Calculations on Ba2Br2HgO2(0 1 0) in C2/m (8.5 Å film) with mBEEF yield an IP of 5.64 eV.